Computed values

Q: What does r2SCAN give for YSc$_{2}$Se (Cmcm)?
A: The net magnetization is 0.2 μB/atom.

Q: What does r2SCAN give for Nb2MnIr5 (Amm2)?
A: The net magnetization is 0.0 μB/atom.

Q: What does r2SCAN+rVV10 give for Nb6HI11 (Pccn)?
A: The net magnetization is 0.0 μB/atom.

Task: estimate the r2SCAN result for D019 Fe3Ga (P63/mmc).
Answer: net magnetization 1.8 μB/atom

Task: estimate the r2SCAN+rVV10 result for C$_{10}$H$_{24}$Cl$_{4}$CuN$_{4}$S$_{2}$ (P$\bar{1}$).
Answer: net magnetization 0.0 μB/atom

Q: What does r2SCAN give for Y5Pd2Ga (I4/mcm)?
A: The net magnetization is 0.1 μB/atom.

Q: What does r2SCAN give for EuZr$_{4}$(PO$_{4}$)$_{6}$ (R$\bar{3}$)?
A: The net magnetization is 0.2 μB/atom.

Q: What does r2SCAN give for NbV2S (Cmcm)?
A: The net magnetization is 0.0 μB/atom.

Q: What does r2SCAN give for Cr$_{3}$N (C222$_{1}$)?
A: The net magnetization is 0.0 μB/atom.

Task: estimate the r2SCAN result for Pt$_{2}$NiAl (Fm$\bar{3}$m).
Answer: net magnetization 0.1 μB/atom

Q: What does r2SCAN give for MgRh$_{2}$PdB (P4/mmm)?
A: The net magnetization is 0.1 μB/atom.

Q: What does r2SCAN give for La2Co3IrSi4 (P-4m2)?
A: The net magnetization is 0.0 μB/atom.